transition state for the gas-phase protolysis reaction SiBr$_{4}$ + PH$_{3}$ → PH$_{2}$SiBr$_{3}$ + HBr, singlet path by ωB97X-D3(BJ) → Si-Br distance (breaking bond) 3.39 Å, Si-Br Mayer bond order (breaking bond) 0.14, H-P distance (breaking bond) 1.49 Å, H-P Mayer bond order (breaking bond) 0.72, Si-P distance (forming bond) 2.25 Å, Si-P Mayer bond order (forming bond) 0.93
transition state for the gas-phase protolysis reaction SiBr$_{3}$Cl + HCl → SiBr$_{2}$Cl$_{2}$ + HBr, singlet path by ωB97X-D3(BJ) → Si-Br distance (breaking bond) 2.51 Å, Si-Br Mayer bond order (breaking bond) 0.74, H-Cl distance (breaking bond) 1.41 Å, H-Cl Mayer bond order (breaking bond) 0.66, Si-Cl distance (forming bond) 2.33 Å, Si-Cl Mayer bond order (forming bond) 0.69
the transition state of the gas-phase ligand exchange SiHBr3 + BH3 → SiH2Br2 + BH2Br, singlet path by ωB97X-D3(BJ) → Si-Br distance (breaking bond) 2.42 Å, Si-Br Mayer bond order (breaking bond) 0.72, B-H distance (breaking bond) 1.24 Å, B-H Mayer bond order (breaking bond) 0.63, Si-H distance (forming bond) 1.85 Å, Si-H Mayer bond order (forming bond) 0.31